When the oxidative addition reaction PtCl2(CO) + Cl2 → PtCl4(CO) in the gas phase is calculated with ωB97X-D3(BJ), the Hirshfeld charge of the platinum atom in the product is 0.54 e. We ran ωB97X-D3(BJ) on the gas-phase oxidative addition Pt(CH3)2(CO) + H2O → PtH(CH3)2(OH)(CO) (remark: a species has a lower, rearranged form) and found that its Hirshfeld charge of the platinum atom in the product is 0.43 e. We ran ωB97X-D3(BJ) on the oxidative addition reaction Pt(CH3)2(CO) + N2H4 → Pt(CH3)2(NH2)2(CO) in the gas phase and found that its Hirshfeld charge of the platinum atom in the product is 0.52 e. We ran ωB97X-D3(BJ) on the gas-phase oxidative addition Pt(acac)2 + CH3CH2I → Pt(C2H5)(acac)2I (acac: acetylacetonate) and found that its Hirshfeld charge of the platinum atom in the product is 0.59 e.